Compound  Space group  Theory  Result
SnU₃Rb₂S₈  R3m  HSE06  calculated minimum direct band gap 2.16 eV
Fe₂SrBa₃O₉  P3̄m1  r2SCAN+U  calculated minimum direct band gap 0.69 eV
Cs2Hg3Ge2S8  P-1  HSE06  calculated minimum direct band gap 2.98 eV; calculated fundamental gap including spin–orbit effects 2.98 eV; calculated direct gap E_g,dir with spin-orbit coupling included 2.98 eV
SnZnF₄  C2/c  HSE06  calculated minimum direct band gap 4.49 eV; calculated fundamental gap including spin–orbit effects 4.31 eV; calculated direct gap E_g,dir with spin-orbit coupling included 4.47 eV
C₈H₈N₂O₂S₄Zn  P1̄  HSE06  calculated minimum direct band gap 3.90 eV; calculated fundamental gap including spin–orbit effects 3.85 eV
SrAg2InF8  P-1  HSE06  calculated minimum direct band gap 0.51 eV
AlCa₃As₃  Cmce  r2SCAN+rVV10  calculated minimum direct band gap 1.29 eV
FeY₆Br₁₀  P1̄  r2SCAN+rVV10  calculated minimum direct band gap 0.32 eV